{"compound": "KIn3P2Te2", "space_group": "P-4m2", "method": "N12", "remark": "without LO-TO splitting", "ω_max(Γ) [cm-1]": 308}
{"compound": "C4H10Cl2N10Zn", "space_group": "C2/c", "system": "at 8 GPa", "method": "rVV10", "remark": "doubtful", "reciprocal of the direction-averaged inverse hole effective mass [m0]": 6.188}